First-principles data

Task: estimate the LDA (VASP, on a learned potential's structure) result for the Σ7(123) grain boundary of W with one O atom added in cavity no. 1.
Answer: GB segregation energy E_seg per defect -3.05 eV

Task: estimate the r2SCAN (our DFT code, relaxing) result for a Σ5(310) grain boundary in W with Cl in hole 2.
Answer: GB segregation energy E_seg per defect -3.54 eV, γGB -1.16 J/m^2 and grain boundary excess volume 1.52 angstrom

Q: What does PET-MAD (a learned potential) give for the Ru grain boundary on (11-23) with interstitial hole 1 occupied by S?
A: The GB segregation energy E_seg per defect is -1.28 eV, the γGB is 0.883 J/m^2 and the grain boundary excess volume is 0.636 angstrom.

Q: What does PET-MAD (a learned potential, grain ang: 16, relaxed ang: 12) give for a Σ9(221) grain boundary in Rh with Cl in hole 1 and Si in hole 2?
A: The GB segregation energy E_seg per defect is -1.32 eV and the grain boundary excess volume is 1.42 angstrom.

Task: estimate the PET-MAD (a learned potential) result for a vacancy-containing (31-40) grain boundary in ruthenium (expanded site and compressed site both vacant).
Answer: GB segregation energy E_seg per defect -0.796 eV, γGB 2.67 J/m^2 and grain boundary excess volume 0.583 angstrom

Task: estimate the PET-MAD (a learned potential, grain ang: 16, relaxed ang: 12) result for a Ru (10-11) grain boundary with co-segregated C (interstitial position 1) and O (interstitial position 2).
Answer: GB segregation energy E_seg per defect -0.725 eV, γGB -1.37 J/m^2 and grain boundary excess volume 0.866 angstrom

Q: What does PET-MAD (a learned potential) give for the Cu Σ9(221) grain boundary with S at interstitial site 1 (2× supercell)?
A: The GB segregation energy E_seg per defect is -0.486 eV and the grain boundary excess volume is 0.633 angstrom.

Q: What does r2SCAN (VASP, on a learned potential's structure, mesh ang: 32) give for a Σ = 5 (310) boundary in copper containing phosphorus in interstitial void 1?
A: The GB segregation energy E_seg per defect is -0.448 eV.

Task: estimate the PET-MAD (a learned potential) result for the Ru grain boundary on (10-13) with interstitial hole 1 occupied by C.
Answer: GB segregation energy E_seg per defect -0.978 eV and grain boundary excess volume 0.264 angstrom

Task: estimate the r2SCAN (our DFT code, relaxing) result for a Cu Σ3(111) grain boundary with vacancies at both the loose site and the tight site (4-fold supercell).
Answer: GB segregation energy E_seg per defect -0.137 eV, grain boundary excess volume 0.818 angstrom and specific GB resistivity γ 0.3227 fΩ m²

Q: What does LDA (Quantum ESPRESSO, on a learned potential's structure) give for a Σ27(552) grain boundary in Mo with S in hole 1?
A: The GB segregation energy E_seg per defect is -2.40 eV and the γGB is 1.15 J/m^2.

Q: What does PET-MAD (a learned potential) give for a Σ3 (110) twist grain boundary in Mo with substitutional O at the tight site?
A: The GB segregation energy E_seg per defect is -0.905 eV, the γGB is -0.0346 J/m^2 and the grain boundary excess volume is 0.583 angstrom.